Simulation summary

At the r2SCAN+rVV10 level, BaAcAsTe (R3m) shows an energy above hull of 78 meV/atom, a cohesive energy of 4.77 eV/atom, a density of 6.23 g/cm³ and a formation energy with spin-orbit coupling of -1.863 eV/atom.